Simulation summary

| Crystal | Functional | Remark | Result |
|---|---|---|---|
| amorphous Al0.9Sc0.1O0.91N0.39 on a 4H-SiC substrate | r2SCAN with hybrid band edges | a learned potential made the glass; this method failed a lab check: barrier for electrons | electron barrier 0.608 eV |
| monolayer MgI2 stacked on monolayer WSi2N4 | HSE06 with r2SCAN's spin-orbit shift | - | computed lower sheet's gap 2.73 eV; computed upper sheet's gap 4.25 eV |